BEEF-vdW predicts that a Vac_W (q = 0) center in Ni₂Pt₂W (C2/m, #12) (30-atom simulation cell, with respect to the elemental phases) (remark: doubtful: it includes the strain energy of another functional's geometry) has a formation energy of 2.48 eV.
PET-MAD-S 1.6 (machine-learned potential) gives CdPb₂SeTe₂ (P3m1, #156) a lowest optical phonon at the zone centre (negative if imaginary) of 38.85 cm⁻¹.
HSE12s gives a Zr_Hf center in HfPTi (P31m, #157) (substitution level 1/9) a density of states within about 0.4 eV of the Fermi level of 0.673 states/eV per atom.
r2SCAN+D3(BJ) predicts that a Ga₃N₂P(100) slab (Imm2, #44) (8.5-Å-thick slab) has a theoretical band gap of 1.78 eV.